Calculated properties

The point defect $\mathrm{V_{Mg}}$ in tetragonal K$_{2}$Mg$_{2}$AsP (P4mm, No. 99) was studied in r2SCAN+rVV10 with HSE06 band edges, where its no. of unpaired e⁻ (charge -1) equals 1 and its no. of unpaired e⁻ (charge -2) equals 0.00.
The point defect $\mathrm{C_{N}}$ in tetragonal ZnGa$_{2}$GeN$_{4}$ (I$\bar{4}$2m, No. 121) was studied in r2SCAN with HSE06 band edges, where its no. of unpaired e⁻ (charge +1) equals 0.00, its no. of unpaired e⁻ (charge 0) equals 1 and its no. of unpaired e⁻ (charge -1) equals 0.00.
Within r2SCAN with HSE06 band edges, the point defect $\mathrm{O_{i}}$ in monoclinic zinc pyroarsenate (C2/c, No. 15) (remark: further charges may be stable) is found to have a no. of unpaired e⁻ (charge +2) of 2, a no. of unpaired e⁻ (charge +1) of 1, a no. of unpaired e⁻ (charge -1) of 1 and a no. of unpaired e⁻ (charge -2) of 0.00.
The point defect $\mathrm{Ta_{Bi}}$ in triclinic Bi$_{4}$Ta$_{2}$O$_{11}$ (P$\bar{1}$, No. 2) (Wyckoff site 2i, x = 0.25, y = 0.87, z = 0.02) was studied in r2SCAN with HSE06 band edges (remark: further charges may be stable), where its no. of unpaired e⁻ (charge +2) equals 0.00, its no. of unpaired e⁻ (charge +1) equals 1 and its no. of unpaired e⁻ (charge 0) equals 0.00.
The point defect $\mathrm{F_{Se}}$ in orthorhombic GeAsSe (Pnna, No. 52) was studied in r2SCAN+rVV10 with HSE06 band edges, where its no. of unpaired e⁻ (charge +1) equals 0.00, its no. of unpaired e⁻ (charge 0) equals 1 and its no. of unpaired e⁻ (charge -1) equals 0.00.
Within r2SCAN with HSE06 band edges, the point defect $\mathrm{Ti_{Ta}}$ in monoclinic Ta$_{2}$O$_{3}$(TeO$_{3}$)$_{2}$ (P2$_{1}$/c, No. 14) (4e site (0.37, 0.0, 0.6)) (remark: further charges may be stable) is found to have a no. of unpaired e⁻ (charge +2) of 1, a no. of unpaired e⁻ (charge 0) of 1, a no. of unpaired e⁻ (charge -1) of 0.00 and a no. of unpaired e⁻ (charge -2) of 1.
Within r2SCAN+rVV10 with HSE06 band edges, the point defect $\mathrm{F_{O}}$ in orthorhombic C$_{8}$H$_{6}$Cl$_{2}$O$_{4}$ (Pnma, No. 62) (multiplicity 4, Wyckoff letter c, fractional position 0.36, 0.25, 0.57) (remark: further charges may be stable) is found to have a no. of unpaired e⁻ (charge 0) of 1.
Within r2SCAN with HSE06 band edges, the point defect $\mathrm{Al_{Ge}}$ in monoclinic potassium germyl (P2$_{1}$/m, No. 11) is found to have a no. of unpaired e⁻ (charge +1) of 0.00, a no. of unpaired e⁻ (charge 0) of 1 and a no. of unpaired e⁻ (charge -1) of 0.00.
Within r2SCAN with HSE06 band edges, the point defect $\mathrm{S_{N}}$ in rhombohedral strontium cyanate (R3c, No. 161) (on the 18b lattice site at 0.02, 0.12, 0.64) is found to have a no. of unpaired e⁻ (charge +1) of 0.00, a no. of unpaired e⁻ (charge 0) of 1 and a no. of unpaired e⁻ (charge -1) of 0.00.
Within r2SCAN with HSE06 band edges, O vacancy in Sr2Zn2O2SeS (P3m1) (site 1c at 2/3 1/3 0.94) (remark: further charges may be stable) is found to have a no. of unpaired e⁻ (charge +2) of 0.00, a no. of unpaired e⁻ (charge +1) of 1 and a no. of unpaired e⁻ (charge 0) of 0.00.
Within r2SCAN+rVV10 with HSE06 band edges, the point defect $\mathrm{Ba_{i}}$ in rhombohedral ordered BaSe$_{0.5}$S$_{0.5}$ (R$\bar{3}$m, No. 166) (remark: further charges may be stable) is found to have a no. of unpaired e⁻ (charge +2) of 0.00 and a no. of unpaired e⁻ (charge +1) of 1.
Within r2SCAN with HSE06 band edges, the point defect $\mathrm{V_{C}}$ in 21R-silicon carbide (3a position with (x, y, z) = (0, 0, 0.13)) is found to have a no. of unpaired e⁻ (charge +2) of 0.00, a no. of unpaired e⁻ (charge +1) of 1 and a no. of unpaired e⁻ (charge 0) of 0.00.
The point defect $\mathrm{Cl_{O}}$ in orthorhombic Ca$_{2}$PdO$_{4}$ (Pbam, No. 55) (4g site at (0.21, 0.05, 0)) was studied in r2SCAN with HSE06 band edges, where its no. of unpaired e⁻ (charge +1) equals 0.00, its no. of unpaired e⁻ (charge 0) equals 1 and its no. of unpaired e⁻ (charge -1) equals 0.00.
Within r2SCAN with HSE06 band edges, O vacancy in Ge(SeO3)2 (P21/c) (site 4e at 0.28 0.16 0.98) is found to have a no. of unpaired e⁻ (charge +2) of 0.00, a no. of unpaired e⁻ (charge +1) of 1, a no. of unpaired e⁻ (charge 0) of 0.00, a no. of unpaired e⁻ (charge -1) of 1 and a no. of unpaired e⁻ (charge -2) of 0.00.
Interstitial Si in 2H-MoS2 (P63/mmc) was studied in r2SCAN+rVV10 with HSE06 band edges, where its no. of unpaired e⁻ (charge +2) equals 0.00, its no. of unpaired e⁻ (charge +1) equals 1, its no. of unpaired e⁻ (charge 0) equals 0.00 and its no. of unpaired e⁻ (charge -2) equals 0.00.
Within r2SCAN with HSE06 band edges, the point defect $\mathrm{C_{N}}$ in orthorhombic Sr$_{2}$PO$_{3}$N (Pnma, No. 62) is found to have a no. of unpaired e⁻ (charge +1) of 2, a no. of unpaired e⁻ (charge 0) of 1 and a no. of unpaired e⁻ (charge -1) of 0.00.
The point defect $\mathrm{Si_{Mg}}$ in tetragonal MgCdSi$_{2}$As$_{4}$ (I$\bar{4}$, No. 82) was studied in r2SCAN with HSE06 band edges, where its no. of unpaired e⁻ (charge +2) equals 0.00, its no. of unpaired e⁻ (charge +1) equals 1 and its no. of unpaired e⁻ (charge 0) equals 0.00.
Within r2SCAN with HSE06 band edges, the point defect $\mathrm{Mg_{Sc}}$ in monoclinic Sm$_{2}$CoScO$_{6}$ (P2$_{1}$/c, No. 14) (remark: further charges may be stable) is found to have a no. of unpaired e⁻ (charge 0) of 1 and a no. of unpaired e⁻ (charge -1) of 0.00.
The point defect $\mathrm{Se_{Al}}$ in monoclinic aluminium selenide (Cc, No. 9) (4a position with (x, y, z) = (0.03, 0.25, 0.5)) was studied in r2SCAN+rVV10 with HSE06 band edges, where its no. of unpaired e⁻ (charge +3) equals 0.00, its no. of unpaired e⁻ (charge +1) equals 0.00, its no. of unpaired e⁻ (charge 0) equals 1, its no. of unpaired e⁻ (charge -1) equals 0.00, its no. of unpaired e⁻ (charge -2) equals 1 and its no. of unpaired e⁻ (charge -3) equals 0.00.
The point defect $\mathrm{Ti_{Nb}}$ in rhombohedral Ba$_{4}$Nb$_{2}$TeO$_{12}$ (R3m, No. 160) (3a position with (x, y, z) = (0, 0, 0.29)) was studied in r2SCAN with HSE06 band edges, where its no. of unpaired e⁻ (charge +1) equals 0.00, its no. of unpaired e⁻ (charge 0) equals 1 and its no. of unpaired e⁻ (charge -1) equals 0.00.
The point defect $\mathrm{Zr_{Y}}$ in orthorhombic Y$_{2}$ZnS$_{4}$ (Pnma, No. 62) (4a position with (x, y, z) = (0, 0, 0)) was studied in r2SCAN with HSE06 band edges, where its no. of unpaired e⁻ (charge +1) equals 0.00, its no. of unpaired e⁻ (charge 0) equals 1 and its no. of unpaired e⁻ (charge -1) equals 2.
Cd vacancy in CdGa4P4S (R3m) was studied in r2SCAN with HSE06 band edges (remark: further charges may be stable), where its no. of unpaired e⁻ (charge -1) equals 1 and its no. of unpaired e⁻ (charge -2) equals 0.00.
Within r2SCAN+rVV10 with HSE06 band edges, the point defect $\mathrm{O_{Br}}$ in orthorhombic BaThBr$_{6}$ (Pmma, No. 51) (Wyckoff site 4i, x = 0.07, y = 0, z = 0.86) is found to have a no. of unpaired e⁻ (charge +1) of 0.00, a no. of unpaired e⁻ (charge 0) of 1 and a no. of unpaired e⁻ (charge -1) of 0.00.
Within r2SCAN with HSE06 band edges, Mn on Sc's site in YScO2Se (P21/m) is found to have a no. of unpaired e⁻ (charge +1) of 3, a no. of unpaired e⁻ (charge 0) of 4 and a no. of unpaired e⁻ (charge -1) of 5.